First-principles data

formula	symmetry	system	method	remark	result
HfAlN	Pmn21, no. 31	-	PET-OMAD-S (machine-learned potential)	without LO-TO splitting	highest zone-center phonon 522 cm-1
La2ScAlO6	R-3	-	SevenNet-l3i5 (machine-learned potential)	-	volume 12 Å³/atom
In2NiAg2Cu7	Pmm2, no. 25	at the lattice parameters of Pt2NiAg2Cu7	r²SCAN+rVV10	-	density of states within about 0.4 eV of the Fermi level 0.346 states/eV per atom
BaSrPb2O6	Imm2, no. 44	[100]–[010] shear strain: +4.5%	PBE0@PBE	-	calculated smallest direct gap 1.513 eV
Cr2SbTe	P-6m2, no. 187	-	PBEsol	-	magnetic moment 1.5 μB/atom
ordered In0.5Sc0.5N	P3m1, no. 156	-	r²SCAN+rVV10	doubtful: it includes the strain energy of another functional's geometry	formation energy -1.1 eV/atom
LaLuAl2O6	P4/mmm, no. 123	-	SevenNet-0 (machine-learned potential)	-	formation energy -3.2 eV/atom
AsSbSeTe2	-	ultrathin sheet, +6% in-plane biaxial strain	PBE	-	ionization potential 5.3 eV
ScGaTa2O8	Imm2, no. 44	-	PBE	-	lattice constant a 6.686 Å; lattice constant b 6.753 Å; lattice constant c 6.229 Å; density 7.139 g/cm³; mean distance to the nearest neighbour 1.987 Å; shortest distance from Ta to its first shell of neighbours 1.935 Å
SnZnO2	P3m1	-	SevenNet-0 (machine-learned potential)	without LO-TO splitting	highest zone-center phonon 443 cm-1
ordered Sn1.5Ge0.5C	I-4m2, no. 119	-	PET-OMAD-S (machine-learned potential)	-	lowest optical phonon at the zone centre (negative if imaginary) 77.88 cm⁻¹
Ba3MnIrO6	R-3c	-	PBE+U	-	lattice constant a 10.20 Å; lattice constant c 11.64 Å